Q: What does r²SCAN+rVV10 shifted to the HSE06 gap give for Cr2Se2ICl in Pmm2?
A: The refractive index in the long-wavelength limit is 3.08, the high-frequency dielectric constant ε$_{∞}$ is 9.47, the refractive index at 589 nm is 2.82, the static electronic birefringence is 1.079, the double refraction for 589 nm light is 1.038 and the threshold energy for direct absorption of 1 per micrometer is 0.99 eV.

Q: What does r²SCAN shifted to the HSE06 gap give for GdCuW$_{2}$O$_{8}$ in #2?
A: The refractive index in the long-wavelength limit is 2.24, the high-frequency dielectric constant ε$_{∞}$ is 5.01, the refractive index at 589 nm is 2.36, the static electronic birefringence is 0.177, the double refraction for 589 nm light is 0.254 and the V$_{d}$ is 9.9.

Task: estimate the r²SCAN shifted to the HSE06 gap result for BiSbO$_{3}$ in #15.
Answer: refractive index in the long-wavelength limit 2.31, high-frequency dielectric constant ε$_{∞}$ 5.32, refractive index at 589 nm 2.42, static electronic birefringence 0.080, double refraction for 589 nm light 0.083 and V$_{d}$ 14

Task: estimate the r²SCAN shifted to the HSE06 gap result for TlNpO$_{4}$ in #15.
Answer: refractive index in the long-wavelength limit 2.22, high-frequency dielectric constant ε$_{∞}$ 4.91, refractive index at 589 nm 2.32, static electronic birefringence 0.216, double refraction for 589 nm light 0.234 and V$_{d}$ 14

Q: What does r²SCAN shifted to the HSE06 gap give for NaYSi$_{2}$O$_{6}$ in #14?
A: The refractive index in the long-wavelength limit is 1.61, the high-frequency dielectric constant ε$_{∞}$ is 2.61, the refractive index at 589 nm is 1.63, the static electronic birefringence is 0.025, the double refraction for 589 nm light is 0.026 and the V$_{d}$ is 66.

Q: What does r²SCAN shifted to the HSE06 gap give for Na$_{2}$CuF$_{4}$ in #14?
A: The refractive index in the long-wavelength limit is 1.40, the high-frequency dielectric constant ε$_{∞}$ is 1.97, the refractive index at 589 nm is 1.41, the static electronic birefringence is 0.047, the double refraction for 589 nm light is 0.051 and the V$_{d}$ is 74.

Q: What does r²SCAN shifted to the HSE06 gap give for KCu$_{7}$S$_{4}$ in #1?
A: The refractive index in the long-wavelength limit is 2.89, the high-frequency dielectric constant ε$_{∞}$ is 8.38, the refractive index at 589 nm is 3.26, the static electronic birefringence is 0.176, the double refraction for 589 nm light is 0.156 and the threshold energy for direct absorption of 1 per micrometer is 1.50 eV.

Q: What does r²SCAN+U shifted to the HSE06 gap give for U$_{2}$I$_{6}$Br in #1?
A: The refractive index in the long-wavelength limit is 2.23, the high-frequency dielectric constant ε$_{∞}$ is 4.95, the refractive index at 589 nm is 2.02, the static electronic birefringence is 0.707, the double refraction for 589 nm light is 0.091 and the threshold energy for direct absorption of 1 per micrometer is 0.74 eV.